Computed values

| compound | system | theory | remark | defect-induced chemical shift of the silicon 2p binding energy (initial state, one atom, lower-valued of 2 environments at 1.9 Å from the defect centre) [eV] | defect-induced chemical shift of the silicon 2p binding energy (initial state, one atom, higher-valued of 2 environments at 1.9 Å from the defect centre) [eV] | defect-induced Ge 2p core-level binding energy shift (initial-state approximation, mean of 2 atoms at 2.1 Å from the defect centre) [eV] | initial-state contribution to the defect-induced Si 2p binding-energy shift of an atom 3.5 Å from the defect's center [eV] | initial-state contribution to the defect-induced Ge 2p binding-energy shift of an atom 3.5 Å from the defect's center [eV] | initial-state contribution to the defect-induced Si 2p binding-energy shift of an atom 3.7 Å from the defect's center [eV] |
|---|---|---|---|---|---|---|---|---|---|
| pseudomorphic Si0.5Ge0.5 on Si(001) | Ge vacancy (charge -1; spin moment 1 μB; 2.1 Å into the Si0.5Ge0.5 from the interface; nearest its centre are Si at 1.9 Å, Si at 1.9 Å and Ge at 2.1 Å) in a stack | PBEsol on HSE06 geometries | atoms' shifts narrowly missed their lab check; one small model of the interface | 0.21 | 0.27 | -0.53 | 0.13 | -0.09 | -0.13 |